compound  symmetry  system  functional  remark  result
diamond (carbon)  -  substitutional boron  derived from HSE06, and from the study of a defect (r²SCAN, against HSE06's band edges)  -  energy separation between the dopant's acceptor level and the closer band edge 0.28 eV
HgMg2Se3  Cc  neutral selenium vacancy  DFT-HSE06  -  vacancy-induced Δμ_tot 0.00 Bohr magnetons
niobium monosulfide  Fm-3m  -  DFT-r2SCAN  -  E_form -0.63 eV atom⁻¹
Cu2Sm2Tl(201) surface  P4/mbm  -  DFT-r2SCAN  on (201), O next to Sm, H to Cu and Sm  ΔE‡_diss(H2O*, r²SCAN) 0.34 eV; r²SCAN co-adsorption energy of adjacent H2O fragments -2.43 eV